Q: What does HSE06 on r2SCAN geometries give for normal-density amorphous SiO2 prepared by bond switching with a single Cu interstitial (q = +1 e, averaged over the simulation cells) (remark: not checked against measurements; the glass is a bond-switching model)?
A: The barrier to diffuse 10 Å from its lowest-energy site is 0.74 eV.

Q: What does r²SCAN give for interstitial Mo in organosilicate glass (SiCOH) with a CH3/Si ratio of 2/3 (q = 0 e, averaged over the simulation cells) (remark: not checked against measurements; the glass is a bond-switching model; a saddle is unconfirmed; an electronic state is unsure)?
A: The barrier to diffuse 10 Å from its lowest-energy site is 2.27 eV.

Q: What does r2SCAN+rVV10 on r2SCAN geometries give for a single interstitial In atom in a-Si3N4 (q = +1 e, averaged over the simulation cells) (remark: not checked against measurements; a learned potential made the glass; the guest binds to a flaw of the glass in some cells; charge or spin leaves the guest in some cells; a lower path may be missing)?
A: The barrier to diffuse 10 Å from its lowest-energy site is 5.42 eV.

Task: estimate the r²SCAN result for an interstitial Sb atom in amorphous hydrogenated silicon nitride, a-SiN:H, containing 20 at.% H (q = 0 e, averaged over the simulation cells) (remark: not checked against measurements; the glass is a bond-switching model; a lower path may be missing).
Answer: barrier to diffuse 10 Å from its lowest-energy site 3.97 eV

Q: What does PBEsol on r2SCAN geometries give for an extra Cu atom in hydrogenated amorphous silicon nitride (SiN:H) with 20% H (charge +1, mean over cells) (remark: not checked against measurements; the glass is a bond-switching model; the guest binds to a flaw of the glass in some cells)?
A: The barrier to diffuse 10 Å from its lowest-energy site is 1.37 eV.

Q: What does r2SCAN+rVV10 on r2SCAN geometries give for an added lithium atom in amorphous SiOₓ at x = 1.75 (q = +1 e, averaged over the simulation cells) (remark: not checked against measurements; the glass is a bond-switching model)?
A: The barrier to diffuse 10 Å from its lowest-energy site is 0.71 eV.

Q: What does r²SCAN give for an extra Al atom in borophosphosilicate glass with three B and two P to 14 Si (charge 0, mean over cells) (remark: not checked against measurements; the glass is a bond-switching model; charge or spin leaves the guest in some cells; a saddle is unconfirmed; a lower path may be missing)?
A: The barrier to diffuse 10 Å from its lowest-energy site is 5.17 eV.

Q: What does r2SCAN+rVV10 on r2SCAN geometries give for an interstitial Al atom in sp²-bonded a-BN (q = +1 e, averaged over the simulation cells) (remark: not checked against measurements; the glass is a bond-switching model; an electronic state is unsure; may be too low, as a lower state was found; a lower path may be missing)?
A: The barrier to diffuse 10 Å from its lowest-energy site is 5.05 eV.

Task: estimate the HSE06 on r2SCAN geometries result for an interstitial copper impurity in amorphous hydrogenated silicon-rich nitride (SiN:H, 13% H) (q = +1 e, averaged over the simulation cells) (remark: not checked against measurements; the glass is a bond-switching model).
Answer: barrier to diffuse 10 Å from its lowest-energy site 2.19 eV

Q: What does r²SCAN give for an extra Ga atom in hydrogenated amorphous silicon nitride (SiN:H) with 20% H (charge +1, mean over cells) (remark: not checked against measurements; the glass is a bond-switching model; a lower path may be missing; the guest binds to a flaw of the glass in some cells)?
A: The barrier to diffuse 10 Å from its lowest-energy site is 2.19 eV.

Task: estimate the DD-PBE0 on r2SCAN geometries result for a single interstitial Na atom in a-ZrSiO4 (q = +1 e, averaged over the simulation cells) (remark: not checked against measurements; a learned potential made the glass).
Answer: barrier to diffuse 10 Å from its lowest-energy site 1.59 eV

Q: What does r2SCAN+rVV10 on r2SCAN geometries give for Co interstitial in amorphous SiOCN with an H content of 11% (q = +1 e, averaged over the simulation cells) (remark: not checked against measurements; the glass is a bond-switching model)?
A: The barrier to diffuse 10 Å from its lowest-energy site is 1.18 eV.